First-principles data

Q: What does HSE06 give for interstitial O near the interface of amorphous ZrO2 on amorphous Al2O3 (5.1 Å into the amorphous Al2O3 from interface 2, bonded to 2 O at charge +2, bonded to 3 Al at charge -2) (remark: one site in one model; a metastable level; the defect moves or rebonds away from this site; not converged with the cell's size; this method missed its lab check; includes rebonding)?
A: The unrelaxed trap level (-1 → -2, initial-state geometry) above the valence band top of amorphous ZrO₂ is 4.10 eV, the energy gained by relaxing the defect in charge state -2 from the geometry of charge state -1 is 2.46 eV and the ΔQ between the relaxed geometries of charge states -1 and -2 is 10.4 amu^½ Å.